DFT results

Formula  Symmetry  Method  Result
cubic intermetallic Rh7Zn  Fm-3m  r2SCAN  average atomic basin volume of rhodium from Bader analysis 14.2 Å3; average atomic basin volume of zinc from Bader analysis 10.0 Å3
Ti2Rh9Zn  P4/mmm  r2SCAN  average atomic basin volume of titanium from Bader analysis 8.8 Å3; average atomic basin volume of rhodium from Bader analysis 15.4 Å3; average atomic basin volume of zinc from Bader analysis 10.5 Å3
cubic intermetallic PdHg  P213  r2SCAN  average atomic basin volume of palladium from Bader analysis 17.2 Å3; average atomic basin volume of mercury from Bader analysis 19.0 Å3
monoclinic Cs2PbCu2Br6 (cesium lead copper bromide)  C2/m  r2SCAN+rVV10  average atomic basin volume of cesium from Bader analysis 41.1 Å3; average atomic basin volume of lead from Bader analysis 25.0 Å3; average atomic basin volume of copper from Bader analysis 15.9 Å3; average atomic basin volume of bromine from Bader analysis 39.4 Å3
tetragonal intermetallic Zr5Ni2Al  I4/mmm  r2SCAN  average atomic basin volume of zirconium from Bader analysis 17.7 Å3; average atomic basin volume of nickel from Bader analysis 18.4 Å3; average atomic basin volume of aluminum from Bader analysis 23.7 Å3
Na2SrAl4Si4O16  Iba2  r2SCAN  average atomic basin volume of sodium from Bader analysis 9.0 Å3; average atomic basin volume of strontium from Bader analysis 17.5 Å3; average atomic basin volume of aluminum from Bader analysis 3.5 Å3; average atomic basin volume of silicon from Bader analysis 2.8 Å3; average atomic basin volume of oxygen from Bader analysis 17.9 Å3
tetragonal Cs3BeCl5 (cesium beryllium chloride)  I4/mcm  r2SCAN+rVV10  average atomic basin volume of cesium from Bader analysis 37.3 Å3; average atomic basin volume of beryllium from Bader analysis 1.8 Å3; average atomic basin volume of chlorine from Bader analysis 34.1 Å3
rhombohedral KScS2 (potassium scandium sulfide)  R-3m  r2SCAN  average atomic basin volume of potassium from Bader analysis 20.2 Å3; average atomic basin volume of scandium from Bader analysis 10.3 Å3; average atomic basin volume of sulfur from Bader analysis 30.7 Å3
tetragonal intermetallic Pd5CuAu4  P4/mmm  r2SCAN  average atomic basin volume of palladium from Bader analysis 15.2 Å3; average atomic basin volume of copper from Bader analysis 10.9 Å3; average atomic basin volume of gold from Bader analysis 17.2 Å3
tetragonal intermetallic Zr2Ti5Ni2Al  P4/mbm  r2SCAN  average atomic basin volume of zirconium from Bader analysis 19.0 Å3; average atomic basin volume of titanium from Bader analysis 13.4 Å3; average atomic basin volume of nickel from Bader analysis 20.7 Å3; average atomic basin volume of aluminum from Bader analysis 24.8 Å3
trigonal LiNbSeS  P-3m1  r2SCAN  average atomic basin volume of lithium from Bader analysis 3.5 Å3; average atomic basin volume of niobium from Bader analysis 14.2 Å3; average atomic basin volume of selenium from Bader analysis 26.4 Å3; average atomic basin volume of sulfur from Bader analysis 24.0 Å3
SrCa6Mg6  Immm  r2SCAN  average atomic basin volume of strontium from Bader analysis 28.5 Å3; average atomic basin volume of calcium from Bader analysis 20.9 Å3; average atomic basin volume of magnesium from Bader analysis 47.6 Å3
monoclinic La5Se6 (lanthanum selenide)  C2/m  r2SCAN+rVV10  average atomic basin volume of lanthanum from Bader analysis 23.1 Å3; average atomic basin volume of selenium from Bader analysis 36.2 Å3
CaNi2Zn5  Immm  r2SCAN  average atomic basin volume of calcium from Bader analysis 14.3 Å3; average atomic basin volume of nickel from Bader analysis 16.3 Å3; average atomic basin volume of zinc from Bader analysis 16.2 Å3
SeOCl2  P21/c  r2SCAN+rVV10  average atomic basin volume of selenium from Bader analysis 15.9 Å3; average atomic basin volume of chlorine from Bader analysis 29.7 Å3; average atomic basin volume of oxygen from Bader analysis 17.4 Å3
orthorhombic intermetallic La2Zn5Al3  Ibam  r2SCAN  average atomic basin volume of lanthanum from Bader analysis 23.2 Å3; average atomic basin volume of zinc from Bader analysis 21.1 Å3; average atomic basin volume of aluminum from Bader analysis 15.3 Å3
ZnHf3N2  P63/mmc  r2SCAN  average atomic basin volume of zinc from Bader analysis 21.6 Å3; average atomic basin volume of hafnium from Bader analysis 13.1 Å3; average atomic basin volume of nitrogen from Bader analysis 12.0 Å3
orthorhombic YPdGe2 (yttrium palladium germanide)  Cmcm  r2SCAN  average atomic basin volume of yttrium from Bader analysis 16.1 Å3; average atomic basin volume of palladium from Bader analysis 20.9 Å3; average atomic basin volume of germanium from Bader analysis 20.2 Å3
monoclinic WCoB (tungsten cobalt boride)  P21/m  r2SCAN  average atomic basin volume of tungsten from Bader analysis 12.5 Å3; average atomic basin volume of cobalt from Bader analysis 9.6 Å3; average atomic basin volume of boron from Bader analysis 8.3 Å3
monoclinic Cs3K2NpO6 (cesium potassium neptunium oxide)  C2/m  r2SCAN  average atomic basin volume of cesium from Bader analysis 32.9 Å3; average atomic basin volume of potassium from Bader analysis 20.0 Å3; average atomic basin volume of neptunium from Bader analysis 13.4 Å3; average atomic basin volume of oxygen from Bader analysis 16.6 Å3
tetragonal SrAu2F8 (strontium gold fluoride)  I-4  r2SCAN  average atomic basin volume of strontium from Bader analysis 16.8 Å3; average atomic basin volume of gold from Bader analysis 18.3 Å3; average atomic basin volume of fluorine from Bader analysis 14.2 Å3
monoclinic Sr2CrRuO6 (strontium chromium ruthenium oxide)  C2/m  r2SCAN+U  average atomic basin volume of strontium from Bader analysis 15.2 Å3; average atomic basin volume of chromium from Bader analysis 7.2 Å3; average atomic basin volume of ruthenium from Bader analysis 9.5 Å3; average atomic basin volume of oxygen from Bader analysis 11.8 Å3
CsSbO2  C2/c  r2SCAN  average atomic basin volume of cesium from Bader analysis 36.5 Å3; average atomic basin volume of antimony from Bader analysis 25.6 Å3; average atomic basin volume of oxygen from Bader analysis 16.9 Å3
trigonal InGaMo2O8 (indium gallium molybdenum oxide)  P-3m1  r2SCAN+U  average atomic basin volume of indium from Bader analysis 26.1 Å3; average atomic basin volume of gallium from Bader analysis 6.7 Å3; average atomic basin volume of molybdenum from Bader analysis 11.3 Å3; average atomic basin volume of oxygen from Bader analysis 17.2 Å3